{"formula": "Ba3Pb2O7", "sg": "I4/mmm, No. 139", "xc": "DFT (r2SCAN)", "average volume per atom [Å³/atom]": 16.9}
{"formula": "CsFe2P5O16", "sg": "Pc, No. 7", "xc": "r2SCAN+U", "B0 [GPa]": 51}